VS$_2$N$_3$Cl$_2$ in P$\bar{1}$, no. 2 was studied in PET-OMat-S+D3(BJ) (machine-learned potential), where its ΔE$_f$ equals -0.41 eV atom⁻¹.
ordered NpAs$_{0.25}$P$_{0.75}$ in Im$\bar{3}$m, no. 229 was studied in OFR2, where its net magnetic moment μ equals 1.92 μB/atom.
Within r2SCAN meta-GGA, neutral $\mathrm{V_{Cl}}$ in Sr$_2$HFCl$_2$ in P$\bar{4}$m2, no. 115 (24-atom cell) is found to have a net spin magnetisation per cell of 1 μ_B and a maximum local spin moment of 0.018 μ_B.
Within HSE06 hybrid DFT, a neutral Sb-on-Au antisite in La2AuSb4 in P-4m2 (28-atom cell, from the pure elements) (remark: doubtful: it includes the strain energy of another functional's geometry) is found to have a formation energy E$_f$ of 1.04 eV.
Within vdW-DF-cx, $\mathrm{Fe_{In}}$ in La$_3$InO$_6$ in Cmc2$_1$, no. 36 (1 in 4) is found to have a net spin magnetisation per cell of 5 μ_B and a maximum local spin moment of 3.842 μ_B.
Within SevenNet-0 (machine-learned potential), neutral $\mathrm{In_{Pt}}$ (site 1 of 3) in Pt$_5$In$_2$ in Cccm, no. 66 (28-atom cell, Pt-rich) is found to have a formation energy E$_f$ of 0.86 eV.
$\mathrm{Pb_{Pt}}$ (11-fold site) in diplatinum silicide (Pt$_2$Si) in P31m, no. 157 (1 in 18) was studied in DFT (PBEsol), where its density of states N(E) averaged over approximately E$_F$ ± 0.4 eV equals 0.210 states/eV per atom.
Within DFT (PBEsol), Mg$_3$Y$_3$Hg$_3$Tl$_2$In in Imm2, no. 44 is found to have a mean separation ⟨d⟩ between indium and its 8 closest neighbors of 3.112 Å.
Within HISS, $\mathrm{Au_{Hg}}$ (site 1 of 2) in MgCd$_3$Hg$_2$S$_6$ in Cm, no. 8 (1 in 6) is found to have a calculated width of the largest electronic gap close to E$_F$ of 1.115 eV, a calculated highest occupied to lowest unoccupied eigenvalue gap of 0.684 eV, a net spin magnetisation per cell of 1 μ_B and a maximum local spin moment of 0.321 μ_B.
$\mathrm{Sb_{Sn}}$ in CaLaAuSn in F$\bar{4}$3m, no. 216 (1 in 8) was studied in r2SCAN+rVV10 (remark: doubtful), where its substitution energy E$_{sub}$ equals -0.80 eV.
Within r2SCAN meta-GGA, a (11$\bar{2}$0)-oriented GdCuGe surface in P6$_3$/mmc, no. 194 (6.3 Å film) is found to have a vacuum work function of 4.12 eV.
$\mathrm{Al_{Ni}}$ in HfCoNiSi$_3$ in R3m, no. 160 (1 in 4) was studied in OFR2, where its density of states N(E) averaged over approximately E$_F$ ± 0.4 eV equals 0.412 states/eV per atom.